Calculated properties

1. Zn4AuP7 (P1), far pair: PBEsol (remark: doubtful: the reference from which the result counts may be unsound) pair interaction energy (negative = attractive) -0.111 eV
2. triclinic La₃NiInSbS₆ (P1, No. 1), distant pair: PBEsol (remark: doubtful: the reference from which the result counts may be unsound) pair interaction energy (negative = attractive) -2.541 eV
3. orthorhombic Hf₉BiSi₅ (Cmmm, No. 65), two dopants in close proximity: HSE06 (remark: doubtful: it includes the strain energy of another functional's geometry) pair interaction energy (negative = attractive) 0.204 eV
4. orthorhombic In₃Ga₂AlGeSb₅ (Fmm2, No. 42), distant pair: PET-MAD-S 1.6 (machine-learned potential) pair interaction energy (negative = attractive) -0.025 eV